DFT results

With PET-OMat-S+D3(BJ) (machine-learned potential), we obtain for antiperovskite Ca3SnO ((110) in-plane biaxial strain of +0.75%) (remark: without LO-TO splitting) an ω_max(Γ) of 299 cm-1.

With PET-OMat-S (machine-learned potential), we obtain for CsNaLi2Te2 (space group No. 99) (remark: without LO-TO splitting) an ω_max(Γ) of 340 cm-1.

Calculations on In3AlP2As2 (space group Amm2) (+0.5% uniaxial strain along [001]) with HSE06 (remark: without LO-TO splitting) yield an ω_max(Γ) of 365 cm-1.

With r²SCAN, we obtain for GaB2 (space group No. 191) (remark: without LO-TO splitting) an ω_max(Γ) of 897 cm-1.

With PET-OMAD-S (machine-learned potential), we obtain for Ga5AlAs4N2 (space group No. 156) (remark: without LO-TO splitting) an ω_max(Γ) of 674 cm-1.

With HSE06, we obtain for Mg6Cu2AuBi3 (space group No. 71) (remark: without LO-TO splitting) an ω_max(Γ) of 248 cm-1.

With vdW-DF3-opt2, we obtain for In2NP (space group No. 156) (remark: without LO-TO splitting) an ω_max(Γ) of 510 cm-1.

With r²SCAN, we obtain for ordered Ta0.5Nb0.5Mo3 (space group No. 123) ((100) in-plane biaxial strain of -1%) (remark: without LO-TO splitting) an ω_max(Γ) of 267 cm-1.

With PBEsol, we obtain for MoV2C2 (space group R-3m) (remark: without LO-TO splitting) an ω_max(Γ) of 652 cm-1.

Calculations on Nb3Ru4Mo (space group No. 123) with PET-OMat-S (machine-learned potential) (remark: without LO-TO splitting) yield an ω_max(Γ) of 207 cm-1.

With PET-MAD-S 1.6 (machine-learned potential), we obtain for NbMo2Al (space group No. 40) (remark: without LO-TO splitting) an ω_max(Γ) of 338 cm-1.

Calculations on SrCaZnAs2 (space group No. 36) (+1.6% biaxial strain in (100), no Poisson relaxation) with PBEsol (remark: without LO-TO splitting) yield an ω_max(Γ) of 246 cm-1.